BiSbTe3 [P2/m], sheet, 1 layer by LDA -> CBM depth below vacuum 4.3 eV
(010)-oriented Ga3P2As surface [Cm, monoclinic], 17.5 Å thick film by PBEsol -> CBM depth below vacuum 4.2 eV
(11-20)-oriented Al2AsBi surface [P3m1, trigonal], 4.2 Å thick film by HSE06 -> CBM depth below vacuum 3.4 eV
rucklidgeite (PbBi2Te4), sheet, 1 ML by optB86b-vdW -> CBM depth below vacuum 4.5 eV